* HfNbCAl (P63mc): OFR2 (remark: doubtful: it includes the strain energy of another functional's geometry) ΔHf -0.7 eV atom⁻¹
* TaVGe (P4/nmm): DFT-r2SCAN ΔHf -0.4 eV atom⁻¹
* Mn4Zn3GaSi4 (Amm2, No. 38): DFT-r2SCAN ΔHf -0.1 eV atom⁻¹
* NiCo5 (P2/m, No. 10): DFT-PBEsol ΔHf 0.0 eV atom⁻¹
* Al4InP4Sb (I-4, No. 82): DFT-HSE06 ΔHf -0.5 eV atom⁻¹
* Sc2NiAl (P4/mmm, No. 123): DFT-HSE06 ΔHf -0.5 eV atom⁻¹
* SnCdZnO3 (P-3m1, No. 164): DFT-HSE06 ΔHf -0.9 eV atom⁻¹
* AgInCl3Br (P1, No. 1): DFT (LDA) (remark: doubtful: it includes the strain energy of another functional's geometry) ΔHf -0.9 eV atom⁻¹
* Zr3CoNi2Ga3 (P-62m, No. 189): PET-OMat-S (machine-learned potential) ΔHf -0.6 eV atom⁻¹
* HfNiCuIn (F-43m, No. 216): DFT-HSE06 (remark: doubtful: it includes the strain energy of another functional's geometry) ΔHf -0.4 eV atom⁻¹
* Ca2FeCo3Si4 (C222, No. 21): PET-OMat-S (machine-learned potential) ΔHf -0.6 eV atom⁻¹
* Sc2GaAlN4 (P4/mmm): DFT-PBEsol ΔHf -1.3 eV atom⁻¹
* Fr2TiCl6 (Fm-3m, No. 225): PET-MAD-S 1.6+D3(BJ) (machine-learned potential) ΔHf -2.2 eV atom⁻¹
* NbZr4TiN6 (P4mm, No. 99): DFT-HSE06 (remark: doubtful: it includes the strain energy of another functional's geometry) ΔHf -1.7 eV atom⁻¹
* Li3SbO4 (P-43n): AM05 ΔHf -1.6 eV atom⁻¹
* InSb3STe5 (Cm, No. 8): r²SCAN-L (remark: doubtful: it includes the strain energy of another functional's geometry) ΔHf -0.2 eV atom⁻¹
* Pb2SnZnS4 (Pm): DFT-PBEsol ΔHf -0.5 eV atom⁻¹
* Ca2CdZnSe2S2 (C2, No. 5): PET-MAD-S 1.6 (machine-learned potential) ΔHf -1.4 eV atom⁻¹
* Mo6B3C (Amm2, No. 38): DFT-HSE06 ΔHf -0.2 eV atom⁻¹
* NbAuZn (Cmcm, No. 63): DFT-PBEsol ΔHf 0.0 eV atom⁻¹
* Pb3SeTe2 (Immm, No. 71): PET-OMAD-S (machine-learned potential) ΔHf -0.4 eV atom⁻¹
* Ti2VAl2 (Amm2): MS-PBEl (remark: doubtful: it includes the strain energy of another functional's geometry) ΔHf -0.3 eV atom⁻¹
* Cd2Si2As3N (C2, No. 5): MS-B86bl (remark: doubtful: it includes the strain energy of another functional's geometry) ΔHf -0.1 eV atom⁻¹
* CdAgBi (P6_3mc, No. 186): DFT-r2SCAN ΔHf 0.1 eV atom⁻¹
* MgYAuCu (F-43m, No. 216): DFT-PBEsol ΔHf -0.5 eV atom⁻¹
* GaAsO3 (R3m, No. 160): DFT-HSE06 (remark: doubtful: it includes the strain energy of another functional's geometry) ΔHf -1.5 eV atom⁻¹
* MgLa2Y (P4mm): DFT-r2SCAN ΔHf 0.0 eV atom⁻¹
* Cs2Li2Cd2Te3Se (C2, No. 5): DFT-r2SCAN ΔHf -1.1 eV atom⁻¹
* MgScInGa (Pmmm, No. 47): AM05 ΔHf -0.4 eV atom⁻¹
* CuAg (P-6m2, No. 187): DFT-HSE06 (remark: doubtful: it includes the strain energy of another functional's geometry) ΔHf 0.1 eV atom⁻¹
* Sn2P2Te5 (P-3m1, No. 164): DFT (LDA) ΔHf 0.0 eV atom⁻¹
* SiGe (P-6m2, No. 187): PET-MAD-S 1.6 (machine-learned potential) ΔHf 0.0 eV atom⁻¹